First-principles data

RuCu5 intermetallic in Pm, monoclinic was studied in PBEsol+DMFT, where its computed energy gap equals 0.00 eV. Within HSE06 hybrid DFT, a (111) slab of dicesium cerium hexachloride (Cs2CeCl6) in Fm-3m, cubic (6.1 Å thin film) is found to have a computed energy gap of 3.54 eV. Within HISS, CsNaPH(11-20) in P3m1, trigonal (20.3 Å thin film) is found to have a computed energy gap of 1.79 eV. SrAgBi intermetallic in Pnma, orthorhombic was studied in TASK, where its computed energy gap equals 0.00 eV. A (10-10) slab of Ca2YGa6 intermetallic in P6/mmm, hexagonal (6.3 Å thin film) was studied in HSE12s, where its computed energy gap equals 0.00 eV. A sheet of lanthanum tin iodide La2SnI2 in P-3m1, trigonal (3-layer) was studied in LAK, where its computed energy gap equals 0.37 eV. Within rVV10, a sheet of ReSeTe in P-1 (1 layer) is found to have a computed energy gap of 1.02 eV. Hf2TaC2N in P3m1, trigonal was studied in HSE06 hybrid DFT, where its computed energy gap equals 0.00 eV. A (11-20) slab of indium aluminum arsenide In3AlAs4 in P3m1, trigonal (4.2 Å thin film) was studied in HISS, where its computed energy gap equals 2.75 eV. GaAlAsSb(11-20) in R3m, rhombohedral (10.4 Å thin film) was studied in HSE06 hybrid DFT, where its computed energy gap equals 1.17 eV. The (110) surface of Nb2W2Mo in Fmm2 (7.8 Å film) was studied in HISS, where its computed energy gap equals 0.00 eV. A (110) slab of Ni4Zn intermetallic in I4/m, tetragonal (11.7 Å thin film) was studied in DFT-LDA, where its computed energy gap equals 0.00 eV. Ru2AlP in Cmcm was studied in HSE06 hybrid DFT, where its computed energy gap equals 0.00 eV. Within HSE06 hybrid DFT, InGa4P4Sb(100) in Imm2, orthorhombic (4.0 Å thin film) is found to have a computed energy gap of 2.27 eV. A (10-10) film of calcium rhodium indium germanide Ca3RhIn3Ge2 (slab thickness of about 13 Å, surface indexed in the ordered cell) was studied in DFT-LDA, where its computed energy gap equals 0.00 eV. Within PBEsol+SOC, the cobalt indium sulfide Co4InS8 in F-43m, cubic is found to have a computed energy gap of 0.00 eV.